First-principles data

compound	symmetry	theory	remark	top optical phonon [cm-1]
IrAgRuAl<sub>9</sub>	P4mm	MACE-MPA-0 (machine-learned potential)	without LO-TO splitting	326